At the DD-r2SCAN + one-dimensional multiphonon theory with HSE06 coupling level, Fe_Hf in baddeleyite-type hafnium oxide (net spin 5 μB at charge +1 and 4 μB at charge 0) (remark: the spin is unsure; a lower electronic state was found; the host also self-traps holes; from an extrapolated curve; near or past the s-wave limit, so it only shows fast capture; such values missed their lab check badly, and real capture can be far faster) shows a direct multiphonon capture cross-section at 300 K (hole capture at charge 0) of 4.7e-14 cm².
According to HSE06 + one-dimensional multiphonon theory, Nb_Si in β-silicon nitride (space group P6₃/m) (net spin 0 μB at charge -3 and 1 μB at charge -4, in a metastable form at charge -3) (remark: one charge is never the lowest (negative U); an unsure charge correction; the repulsion is overstated; such values missed their lab check badly, and real capture can be far faster) has a direct multiphonon capture cross-section at 300 K (electron capture at charge -3) of 4.7e-23 cm², a direct multiphonon capture cross-section at 450 K (electron capture at charge -3) of 4.1e-22 cm², a direct multiphonon capture coefficient at 300 K (electron capture at charge -3) of 6.5e-16 cm³/s and an activation energy of the capture cross-section near 300 K (electron capture at charge -3) of 0.15 eV.